Task: estimate the HSE12s result for the Ru-Cu-Al compound Ru₂CuAl₃ (Cmmm, no. 65).
Answer: V/N 13.0 Å3/atom

Task: estimate the PBEsol result for the Sc-Ti compound ScTi (P3̄m1, no. 164) ((4,4) superlattice).
Answer: net magnetic moment μ 0.14 μ_B/atom

Task: estimate the MACE-MPA-0 (machine-learned potential) result for CuPt-type In₀.₅Ga₀.₅P.
Answer: V/N 23.9 Å3/atom

Q: What does PBEsol give for the Ti-Rh-Pd compound Ti₄RhPd (P4/mmm, no. 123)?
A: The formation enthalpy is -0.55 eV/atom.

Task: estimate the r2SCAN result for θ-TaN (under biaxial strain of -1.5% in the (101̄0) plane).
Answer: lowest zone-center optical phonon frequency (negative if imaginary) 541.2 1/cm

Q: What does HSE06 give for the Ta-Ru-Al compound TaRuAl (I4mm, no. 107) (same cell size and shape as MoRuAl)?
A: The calculated band gap E_g is 0.00 eV.

Task: estimate the HSE06 result for calcium zirconium hafnium oxide (CaZrHf₂O₇) (C2, no. 5) (under biaxial strain of -1% in the (001) plane).
Answer: V/N 15.3 Å3/atom

Q: What does PET-OMat-S (machine-learned potential) give for NaAg2ScCl6 (R3)?
A: The bulk modulus B is 27 GPa.

Q: What does BLYP give for Mn4HgSTe4 (R3m) (remark: not the ground state)?
A: The calculated band gap E_g is 0.00 eV.

Q: What does MS-PBEl give for BaSrSi (F-43m)?
A: The V/N is 40.9 Å3/atom.

Q: What does PBEsol give for Rb2Ga2SeTe3 (C2)?
A: The static k value is 11.5.

Task: estimate the r2SCAN result for scandium yttrium nitride (ScYN₂) (Pmmm, no. 47).
Answer: calculated smallest valence-to-conduction band gap at the same k-point 0.449 eV

Q: What does PET-MAD-S 1.6 (machine-learned potential) give for the Sc-Ti-Mo compound ScTiMo₄ (F4̄3m, no. 216) (remark: without LO-TO splitting)?
A: The maximum zone-center phonon frequency (no LO-TO splitting) is 381 1/cm.

Q: What does PBEsol give for hafnium rhodium zinc silicide (HfRh₄Zn₂Si) (P4/mmm, no. 123)?
A: The lowest zone-center optical phonon frequency (negative if imaginary) is 105.9 1/cm, the phonon-limited basal-plane resistivity at 300 K is 16.06 μΩ cm, the c-axis ρ_e-ph at 300 K is 15.13 μΩ cm, the electron-phonon coupling strength λ is 0.200 and the mean free path l_e of conduction electrons at 300 K is 21.20 nm.

Task: estimate the LDA result for KAsS₂ (P3̄m1, no. 164).
Answer: formation enthalpy -0.69 eV/atom

Task: estimate the PBEsol result for LaLuPS (R3m, no. 160).
Answer: D(E) averaged from about 0.2 eV below to about 0.2 eV above E_F 0.326 states/eV per atom, mean Fermi velocity ⟨v_F⟩ 7.053 10⁵ m/s, shear modulus (VRH average) 54.47 GPa, Young's modulus (Voigt–Reuss–Hill average) 136.2 GPa, C11 158.3 GPa and C12 44.77 GPa